Calculated properties

When an added Ga atom in a-Al2O3 (charge +2, Fermi level at the gap centre, ⟨lowest-energy site⟩ averaged over the simulation cells) is calculated with HSE06 on r²SCAN geometries (remark: not checked against measurements; a learned potential made the glass), the solution energy (against a free Ga atom) is -1.46 eV.
When one He atom in non-crystalline Zr2Al2O7 (deepest energy well in a single cell, centered 2.29 Å from the closest atom of the undisturbed matrix, with a closest contact of 2.38 Å between He and O) is calculated with PBE0-D3(BJ) on r²SCAN+rVV10 geometries (remark: not checked against measurements; a learned potential made the glass), the solution energy (from the free gas, negative if bound) is 0.19 eV.
When one CO2 molecule in SiO2 glass of ordinary density modelled by the bond-switching method (most favorable site in one cell, center to nearest glass atom 2.98 Å before insertion, shortest contact after insertion 2.85 Å for O–O) is calculated with r²SCAN+rVV10 (remark: not checked against measurements; the glass is a bond-switching model), the solution energy (from the free gas, negative if bound) is -0.45 eV and the zero-point correction to the solution energy is 0.02 eV.
We ran RPBE on r²SCAN geometries on an added Mg atom in a-W2N (optimized from starting points in the largest free-volume pockets, avg. over sites) (remark: not checked against measurements; a learned potential made the glass; the glass settled further at some sites) and found that its solution energy (against bulk Mg) is -0.04 eV.
We ran r²SCAN+rVV10 on r²SCAN geometries on an added Co atom in a-HfO2 (q = 0, average of the lowest-energy sites of the cells) (remark: not checked against measurements; a learned potential made the glass; the glass settled further in some cells) and found that its solution energy (against bulk Co) is 2.02 eV and its solution energy (against a free Co atom) is -2.87 eV.
We ran r²SCAN+rVV10 on r²SCAN geometries on a single Cd atom inserted into an amorphous SiN:H network with 20 at.% H (q = 0, average of the lowest-energy sites of the cells) (remark: not checked against measurements; the glass is a bond-switching model; the glass settled further in some cells) and found that its solution energy (against bulk Cd) is 1.12 eV and its solution energy (against a free Cd atom) is -0.21 eV.
When Al on O's site in IrO2 in P42/mnm is calculated with optB86b-vdW on r²SCAN geometries (remark: not checked against measurements), the solution energy (against bulk Al and O2) is 2.35 eV.
We ran PBEsol on rescaled r²SCAN geometries on S trapped at a vacancy in Rh in Fm-3m (S next to 8 Rh, including the vacancy's formation, S taken from S2 gas) (remark: not checked against measurements) and found that its solution energy (without zero-point energy) is 0.21 eV and its solution energy (with zero-point energy from r2SCAN) is 0.22 eV.
When Cl at an interstitial site in Ni3Al in Pm-3m, #221 (energetically most favorable site, gaseous Cl2 as the Cl reservoir) is calculated with PBEsol on rescaled r²SCAN geometries (remark: not checked against measurements; run without spin, though r2SCAN would give the crystal moments; the small cell strains the interstitial, raising its energy), the solution energy (without zero-point energy) is 3.56 eV and the solution energy (with zero-point energy from r2SCAN) is 3.62 eV.
We ran PBEsol on r²SCAN geometries on Li on Al's site in TiAl3 in I4/mmm (the lowest of the inequivalent sites, rich limits set by the pure elements or spontaneous vacancies, ignoring other compounds) (remark: not checked against measurements) and found that its solution energy (Ti-rich, Li from bulk Li) is 0.64 eV and its solution energy (Al-rich, Li from bulk Li) is 1.18 eV.
When Si on W's site in WN in Pm-3m is calculated with optB86b-vdW on r²SCAN geometries (remark: not checked against measurements), the solution energy (against bulk Si and bulk W) is 2.34 eV.
When a W dopant on a Ta site in Ta2N in P-31m, #162 (chemical potentials bounded by the elemental phases or spontaneous vacancy formation, competing compounds not considered) is calculated with PBEsol on r²SCAN geometries (remark: not checked against measurements), the solution energy (Ta-rich, W from bulk W) is 1.27 eV and the solution energy (N-rich, W from bulk W) is -0.31 eV.
We ran r²SCAN on O at an interstitial site in WC in P-6m2, #187 (O incorporated from H2O with loss of H2, at its preferred site coordinated to 3 W and 6 C) (remark: not checked against measurements) and found that its solution energy (without zero-point energy) is 4.51 eV and its solution energy (with zero-point energy) is 4.35 eV.
We ran r²SCAN+rVV10 on rescaled r²SCAN geometries on O bound to a monovacancy in W in Im-3m, #229 (O adjacent to 5 W, relative to the vacancy-free host and O2 gas) (remark: not checked against measurements) and found that its solution energy (without zero-point energy) is 1.11 eV and its solution energy (with zero-point energy from r2SCAN) is 1.13 eV.
We ran r²SCAN+rVV10 on r²SCAN geometries on a single Mo interstitial in silicon-rich amorphous SiN:H with 13% H content (charge +2, Fermi level at the gap centre, ⟨lowest-energy site⟩ averaged over the simulation cells) (remark: not checked against measurements; the glass is a bond-switching model) and found that its solution energy (against bulk Mo) is 3.65 eV and its solution energy (against a free Mo atom) is -2.34 eV.
We ran RPBE on r²SCAN geometries on a Ge dopant on a Ti site in TiSi2 in Fddd, #70 (remark: not checked against measurements) and found that its solution energy (against bulk Ge and bulk Ti) is 4.49 eV.
When a Ru dopant on a Nb site in Nb4N3 in I4/mmm, #139 (energetically preferred inequivalent site, rich-limit μ set by the bulk elements or by vacancies forming spontaneously, secondary compounds excluded) is calculated with r²SCAN (remark: not checked against measurements), the solution energy (Nb-rich, Ru from bulk Ru) is 2.26 eV and the solution energy (N-rich, Ru from bulk Ru) is 0.63 eV.
We ran PBEsol on r²SCAN geometries on a Li dopant on a Co site in CoSi2 in Fm-3m, #225 (chemical potentials bounded by the elemental phases or spontaneous vacancy formation, competing compounds not considered) (remark: not checked against measurements) and found that its solution energy (Co-rich, Li from bulk Li) is 2.49 eV and its solution energy (Si-rich, Li from bulk Li) is 0.75 eV.
We ran optB86b-vdW on r²SCAN geometries on a Pt dopant on a N site in HfN in Fm-3m, #225 (remark: not checked against measurements) and found that its solution energy (against bulk Pt and N2) is 6.23 eV.
We ran r²SCAN on an added K atom in a-La2Si2O7 (charge +1, Fermi level at the gap centre, ⟨lowest-energy site⟩ averaged over the simulation cells) (remark: not checked against measurements; a learned potential made the glass) and found that its solution energy (against bulk K) is -1.71 eV and its solution energy (against a free K atom) is -2.55 eV.
When an extra Zn atom in amorphous fluorosilicate glass (SiOF) with 7% F (charge +1, Fermi level at the gap centre, ⟨lowest-energy site⟩ averaged over the simulation cells) is calculated with DD-PBE0 on r²SCAN geometries (remark: not checked against measurements; the glass is a bond-switching model), the solution energy (against a free Zn atom) is 0.17 eV.
When one H2O molecule in non-crystalline Ta3N5 (deepest energy well in a single cell, centered 2.36 Å from the closest atom of the undisturbed matrix, with a closest contact of 1.85 Å between H and N) is calculated with r²SCAN on r²SCAN+rVV10 geometries (remark: not checked against measurements; a learned potential made the glass; bonds of the glass change; for the intact gas, which may also react with the glass), the solution energy (from the free gas, negative if bound) is -0.31 eV.
When an added Pb atom in a-Al2O3 (charge +2, Fermi level at the gap centre, ⟨lowest-energy site⟩ averaged over the simulation cells) is calculated with r²SCAN (remark: not checked against measurements; a learned potential made the glass; the glass settled further in some cells), the solution energy (against bulk Pb) is 1.90 eV and the solution energy (against a free Pb atom) is -0.91 eV.
We ran r²SCAN on r²SCAN+rVV10 geometries on one Xe atom in borophosphosilicate glass with three B and two P to 14 Si (modelled as Si28B6P4O75) (at one cell's lowest site, centred 3.08 Å from the nearest atom of the undisturbed glass, closest contact Xe to O 3.29 Å) (remark: not checked against measurements; the glass is a bond-switching model) and found that its solution energy (from the free gas, negative if bound) is 0.24 eV.
When a Mo dopant on a Ta site in Ta4N3 in I4/mmm, #139 (ordered alloy, lowest-energy inequivalent site) is calculated with RPBE on r²SCAN geometries (remark: not checked against measurements), the solution energy (against bulk Mo and bulk Ta) is 0.98 eV.
We ran PBE0-D3(BJ) on r²SCAN+rVV10 geometries on one NO molecule in amorphous Si4O5N2 (at one cell's lowest site, centred 2.94 Å from the nearest atom of the undisturbed glass, closest contact N to O 2.77 Å) (remark: not checked against measurements; a learned potential made the glass; the search can miss sites where the gas takes an electron or reacts) and found that its solution energy (from the free gas, negative if bound) is -0.28 eV.
When F trapped at a vacancy of Si in Ni3Si in Pm-3m (F next to 12 Ni, including the vacancy's formation, F taken from HF with release of H2, removed Si referred to the pure element) is calculated with r²SCAN+rVV10 on rescaled r²SCAN geometries (remark: not checked against measurements), the solution energy (without zero-point energy) is 5.37 eV.
When Au on N's site in TiN in Fm-3m (rich limits set by the pure elements or spontaneous vacancies, ignoring other compounds) is calculated with optB86b-vdW on r²SCAN geometries (remark: not checked against measurements), the solution energy (Ti-rich, Au from bulk Au) is 5.17 eV and the solution energy (N-rich, Au from bulk Au) is 7.69 eV.
We ran RPBE on r²SCAN geometries on an added Na atom in a-TiN (optimized from starting points in the largest free-volume pockets, avg. over sites) (remark: not checked against measurements; a learned potential made the glass; the glass settled further at some sites) and found that its solution energy (against bulk Na) is 1.14 eV.
When Pt at an interstitial site in TaSi2 in P6222, #180 is calculated with r²SCAN (remark: not checked against measurements), the solution energy (against bulk Pt) is 2.65 eV.
When one HCl molecule in Si27C18O45H54 model of porous organosilicate glass (SiCOH) with two methyls for every three silicon atoms (deepest energy well in a single cell, centered 2.91 Å from the closest atom of the undisturbed matrix, with a closest contact of 1.86 Å between H and O) is calculated with r²SCAN+rVV10 (remark: not checked against measurements; the glass is a bond-switching model), the solution energy (from the free gas, negative if bound) is -0.45 eV and the zero-point correction to the solution energy is 0.05 eV.
We ran RPBE on r²SCAN geometries on a Ru dopant on a W site in WSi2 in I4/mmm, #139 (chemical potentials bounded by the elemental phases or spontaneous vacancy formation, competing compounds not considered) (remark: not checked against measurements; may not be converged with the cell's size) and found that its solution energy (W-rich, Ru from bulk Ru) is 0.37 eV and its solution energy (Si-rich, Ru from bulk Ru) is -0.54 eV.